Calculated properties

At the r2SCAN level, TiV2W5 (space group I4/mmm) shows a mean Bader basin volume V_Bader of Ti of 9.3 Å^3, a mean Bader basin volume V_Bader of V of 10.4 Å^3 and a mean Bader basin volume V_Bader of W of 18.2 Å^3. At the r2SCAN level, Ca2Pd3AgSb4 (space group P-4m2) shows a mean Bader basin volume V_Bader of Ca of 15.5 Å^3, a mean Bader basin volume V_Bader of Pd of 23.3 Å^3, a mean Bader basin volume V_Bader of Ag of 21.1 Å^3 and a mean Bader basin volume V_Bader of Sb of 27.3 Å^3. At the r2SCAN level, Ag2Au6Zn3 (space group C2/m) shows a mean Bader basin volume V_Bader of Ag of 15.8 Å^3, a mean Bader basin volume V_Bader of Au of 19.2 Å^3 and a mean Bader basin volume V_Bader of Zn of 11.7 Å^3. At the r2SCAN+rVV10 level, Li2PbSnCl8 (space group P-1) shows a mean Bader basin volume V_Bader of Li of 3.8 Å^3, a mean Bader basin volume V_Bader of Pb of 24.7 Å^3, a mean Bader basin volume V_Bader of Sn of 12.5 Å^3 and a mean Bader basin volume V_Bader of Cl of 32.1 Å^3. According to r2SCAN, TiPtGa2 (space group P4/mmm) has a mean Bader basin volume V_Bader of Ti of 10.1 Å^3, a mean Bader basin volume V_Bader of Pt of 21.6 Å^3 and a mean Bader basin volume V_Bader of Ga of 14.3 Å^3. According to r2SCAN, Ca3IrAg (space group Fmmm) has a mean Bader basin volume V_Bader of Ca of 15.8 Å^3, a mean Bader basin volume V_Bader of Ir of 38.7 Å^3 and a mean Bader basin volume V_Bader of Ag of 41.3 Å^3. At the r2SCAN level, ScNb2Al4 (space group I4/mmm) shows a mean Bader basin volume V_Bader of Sc of 12.5 Å^3, a mean Bader basin volume V_Bader of Nb of 19.2 Å^3 and a mean Bader basin volume V_Bader of Al of 18.4 Å^3. At the r2SCAN level, Au5InGe (space group P4/mmm) shows a mean Bader basin volume V_Bader of Au of 20.5 Å^3, a mean Bader basin volume V_Bader of In of 15.7 Å^3 and a mean Bader basin volume V_Bader of Ge of 13.4 Å^3. According to r2SCAN, LiBaNb2O6F (space group I-4m2) has a mean Bader basin volume V_Bader of Li of 3.7 Å^3, a mean Bader basin volume V_Bader of Ba of 20.4 Å^3, a mean Bader basin volume V_Bader of Nb of 9.8 Å^3, a mean Bader basin volume V_Bader of O of 16.5 Å^3 and a mean Bader basin volume V_Bader of F of 11.6 Å^3. According to r2SCAN+rVV10, ordered Ba2GeTe2.5Se1.5 (space group P1) has a mean Bader basin volume V_Bader of Ba of 28.5 Å^3, a mean Bader basin volume V_Bader of Ge of 17.5 Å^3, a mean Bader basin volume V_Bader of Te of 46.8 Å^3 and a mean Bader basin volume V_Bader of Se of 34.8 Å^3. According to r2SCAN+rVV10, Cs2MgI3Br (space group Immm) has a mean Bader basin volume V_Bader of Cs of 39.9 Å^3, a mean Bader basin volume V_Bader of Mg of 6.4 Å^3, a mean Bader basin volume V_Bader of I of 53.8 Å^3 and a mean Bader basin volume V_Bader of Br of 38.5 Å^3. According to r2SCAN, Y4Sn3 (space group I-43d) has a mean Bader basin volume V_Bader of Y of 18.2 Å^3 and a mean Bader basin volume V_Bader of Sn of 42.7 Å^3. At the r2SCAN level, HfZnIn (space group P-6m2) shows a mean Bader basin volume V_Bader of Hf of 17.2 Å^3, a mean Bader basin volume V_Bader of Zn of 17.5 Å^3 and a mean Bader basin volume V_Bader of In of 22.4 Å^3. According to r2SCAN, Ca2Ni4Ge3P (space group P4mm) has a mean Bader basin volume V_Bader of Ca of 12.9 Å^3, a mean Bader basin volume V_Bader of Ni of 13.9 Å^3, a mean Bader basin volume V_Bader of Ge of 19.2 Å^3 and a mean Bader basin volume V_Bader of P of 19.0 Å^3. At the r2SCAN+U level, Ba2Cu2P2Te2O13 (space group C2/c) shows a mean Bader basin volume V_Bader of Ba of 23.6 Å^3, a mean Bader basin volume V_Bader of Cu of 10.7 Å^3, a mean Bader basin volume V_Bader of P of 2.8 Å^3, a mean Bader basin volume V_Bader of Te of 16.4 Å^3 and a mean Bader basin volume V_Bader of O of 14.4 Å^3. According to r2SCAN+rVV10, In(SeH)Se (space group Pc) has a mean Bader basin volume V_Bader of In of 20.8 Å^3, a mean Bader basin volume V_Bader of H of 7.1 Å^3 and a mean Bader basin volume V_Bader of Se of 34.6 Å^3. According to r2SCAN, ThPtIn (space group P-62m) has a mean Bader basin volume V_Bader of Th of 22.6 Å^3, a mean Bader basin volume V_Bader of Pt of 26.5 Å^3 and a mean Bader basin volume V_Bader of In of 20.7 Å^3. According to r2SCAN, Mg2Ag3Al (space group Cmcm) has a mean Bader basin volume V_Bader of Mg of 6.4 Å^3, a mean Bader basin volume V_Bader of Ag of 24.1 Å^3 and a mean Bader basin volume V_Bader of Al of 20.7 Å^3. According to r2SCAN+rVV10, SbSe (space group Imm2) has a mean Bader basin volume V_Bader of Sb of 27.6 Å^3 and a mean Bader basin volume V_Bader of Se of 31.2 Å^3. At the r2SCAN level, La11Y5O24 (space group C2) shows a mean Bader basin volume V_Bader of La of 19.9 Å^3, a mean Bader basin volume V_Bader of Y of 13.5 Å^3 and a mean Bader basin volume V_Bader of O of 16.9 Å^3. At the r2SCAN level, Ca2Rh4GeSb3 (space group P-4m2) shows a mean Bader basin volume V_Bader of Ca of 14.1 Å^3, a mean Bader basin volume V_Bader of Rh of 21.8 Å^3, a mean Bader basin volume V_Bader of Ge of 18.1 Å^3 and a mean Bader basin volume V_Bader of Sb of 23.3 Å^3. According to r2SCAN, Sr8Cr3N8 (space group C2/m) has a mean Bader basin volume V_Bader of Sr of 19.3 Å^3, a mean Bader basin volume V_Bader of Cr of 21.1 Å^3 and a mean Bader basin volume V_Bader of N of 18.6 Å^3. At the r2SCAN+rVV10 level, Zr2BiSb (space group P63/mmc) shows a mean Bader basin volume V_Bader of Zr of 16.7 Å^3, a mean Bader basin volume V_Bader of Bi of 35.6 Å^3 and a mean Bader basin volume V_Bader of Sb of 33.1 Å^3. At the r2SCAN level, Zr2Ni2Cu2InAl (space group P-4m2) shows a mean Bader basin volume V_Bader of Zr of 13.7 Å^3, a mean Bader basin volume V_Bader of Ni of 16.9 Å^3, a mean Bader basin volume V_Bader of Cu of 15.7 Å^3, a mean Bader basin volume V_Bader of In of 18.5 Å^3 and a mean Bader basin volume V_Bader of Al of 10.0 Å^3.